First-principles data

According to r2SCAN, Lu2HfRe5Al in C2 has an enthalpy of formation of -0.42 eV per atom.
At the r2SCAN+rVV10 level, the potassium sodium indium telluride KNaIn2Te4 in #82 shows an enthalpy of formation of -0.74 eV per atom.
At the r2SCAN level, intermetallic Sc2InGa in #123 shows an enthalpy of formation of -0.59 eV per atom.
At the PBE level, Ag2BaSnSe4 in I222 shows an enthalpy of formation of -0.74 eV per atom.